DFT (PBEsol) run on Hf2NbIn (#123) finished: ΔH_f = -0.16 eV/atom
HSE06 hybrid DFT run on InAl5GaP4Sb3 (#8) finished: ΔH_f = -0.42 eV/atom
r2SCAN+SOC run on MgLaPtAu (#160) finished: ΔH_f = -0.93 eV/atom
WC run on BaSiSe3 (#12) finished: ΔH_f = -1.12 eV/atom
DFT (PBEsol) run on Zr2CAs (R3m) finished: ΔH_f = -1.02 eV/atom
TM run on RbIF6 (R-3m) finished: ΔH_f = -2.04 eV/atom
DFT (PBEsol) run on YNaSTe (R3m) finished: ΔH_f = -1.53 eV/atom
r2SCAN meta-GGA run on K2SnMg2Te4 (#12) finished: ΔH_f = -0.97 eV/atom
TM run on Bi4As2S3 (#164) (remark: doubtful: it includes the strain energy of another functional's geometry) finished: ΔH_f = -0.23 eV/atom
r2SCAN meta-GGA run on Ta2MoW5 (#115) finished: ΔH_f = -0.10 eV/atom
r2SCAN-L run on Rb2HfCl6 (#164) finished: ΔH_f = -2.22 eV/atom
r2SCAN meta-GGA run on TiGe2O6 (#162) finished: ΔH_f = -2.26 eV/atom
HSE06 hybrid DFT run on MgWSe4 (P2/c) finished: ΔH_f = -0.45 eV/atom
DFT (PBEsol) run on Rb2Li4PSb (#25) finished: ΔH_f = -0.54 eV/atom
DFT-LDA run on GeSSe (#11) (remark: doubtful: it includes the strain energy of another functional's geometry) finished: ΔH_f = -0.24 eV/atom
rev-vdW-DF2 run on Sr4ZnCdAs4 (#8) (remark: doubtful: it includes the strain energy of another functional's geometry) finished: ΔH_f = -0.97 eV/atom